Calculated properties

At the r2SCAN+D3(BJ) level, a substitutional bismuth impurity at the germanium site (site 3 of 3) in Ca$_5$Ge$_3$O$_{11}$ (P$\bar{1}$, No. 2) (1 out of 6) shows a net magnetic moment of the simulation cell (spin only) of 1 μ_B and a highest spin magnetic moment among all atomic sites of 0.331 μ_B.
At the PET-OMAD-S (machine-learned potential) level, a substitutional mercury impurity at the thallium site (site 1 of 2) in RbTlBr$_3$ (R$\bar{3}$, No. 148) (1 out of 6) shows a substitution energy of 0.60 eV.
According to PBEsol, the (11$\bar{2}$0) RbAmO$_2$F$_2$ surface (R$\bar{3}$m, No. 166) (4.2 Å thick) has a highest spin magnetic moment among all atomic sites of 3.325 μ_B.
According to r2SCAN+rVV10, the (1 0 0) BaMnFeP$_2$ surface (I$\bar{4}$m2, No. 119) (5.7 Å thick) has a D(E) averaged from about 0.2 eV below to about 0.2 eV above E$_F$ of 0.517 states/eV per atom, a spin polarisation near the Fermi level of 34.67 % and a highest spin magnetic moment among all atomic sites of 3.315 μ_B.
At the MACE-MPA-0 (machine-learned potential) level, Sc$_4$HfN$_4$ (R$\bar{3}$m, No. 166) (remark: without LO-TO splitting) shows a maximum zone-center phonon frequency (no LO-TO splitting) of 540 cm-1.
At the PET-OMat-S (machine-learned potential) level, a substitutional ruthenium impurity at the iridium site in Mn$_2$IrRhCo$_2$Al$_2$ (P$\bar{4}$m2, No. 115) (1 out of 4) shows a substitution energy of 0.62 eV.
At the r2SCAN+D3(BJ) level, a neutral tellurium-site vacancy (site 6 of 8) in a sheet of Zr$_2$TiPdTe$_8$ (36-atom supercell) shows a WF of 4.73 eV.
At the PBEsol level, ZnBi$_2$F$_8$ (C2/m, No. 12) shows a min. optical phonon freq. at Γ (imag. as negative) of 76.49 cm-1.
According to HSE03+SOC, the (1 0 0) ordered Sr$_{0.5}$Ca$_{0.5}$Si$_2$ surface (I$\bar{4}$m2, No. 119) (10.8 Å thick) (remark: doubtful) has a D(E) averaged from about 0.2 eV below to about 0.2 eV above E$_F$ of 0.332 states/eV per atom.
According to PET-OMat-S (machine-learned potential), a neutral Mo vacancy (site 1 of 2) in HfNbMo2N4 (P3m1) (32-atom cell, from the pure elements) has a formation enthalpy of -0.67 eV.
At the r2SCAN+rVV10 level, Mo$_3$ScCo$_8$ (C2, No. 5) (large pair separation) (remark: doubtful) shows a D(E) averaged from about 0.4 eV below to about 0.4 eV above E$_F$ of 0.868 states/eV per atom, a spin polarisation near the Fermi level of 0.43 %, a net magnetic moment of the simulation cell (spin only) of 16.26 μ_B and a highest spin magnetic moment among all atomic sites of 1.762 μ_B.
At the r2SCAN level, ZrTaIr$_2$Si$_2$ (P2$_1$/m, No. 11) shows a unit-cell edge length a of 6.482 Å, a unit-cell edge length b of 3.872 Å and a unit cell dimension c of 7.323 Å.